crystal & symmetry & method & calculated band gap including spin-orbit coupling [eV] \\
\hline
CuCmOS & P4/nmm & r²SCAN & 1.78 \\
Ti5GeSb3 & P63/mcm & r²SCAN & 0.00 \\
Hf3Zr4 & P63/m & r²SCAN & 0.00 \\
Ag1 Al2 Fe1 Ir2 Ti2 & P-4m2 & r²SCAN & 0.00 \\
Ni9 Pt2 Rh1 & P4/mmm & r²SCAN & 0.00 \\
Bi2 Pd5 & C2/m & r²SCAN & 0.00 \\
Ba6RuAu & R-3 & r²SCAN & 0.00 \\
Al1 Sn1 V4 & Cmmm & r²SCAN & 0.00 \\
B1 YSb & - & HSE & 0.00 \\
Pa3 Rb4 Sc1 Te8 & R-3m & r2SCAN+rVV10 & 0.10 \\
Hf1 Rh1 Zr1 & P4/mmm & r²SCAN & 0.00 \\
Nb1 Se5 W1 & P21/m & HSE & 0.00 \\